Computed values

WC run on Ni3Au3Pd2 (C222) finished: density of states within about 0.4 eV of the Fermi energy = 1.342 states/eV per atom, near-EF spin polarization = -51.01 %, largest local magnetic moment (spin contribution) = 0.694 μB